Computed values

compound	system	method	d(H_ads–Mo_surf), shortest [angstrom]	intramolecular H–H bond length of the adsorbed species [angstrom]
H2 adsorbed on Mo(110) precovered with 7.1 CO per nm²	1.12 nm² cell	rev-vdW-DF2	1.93	0.85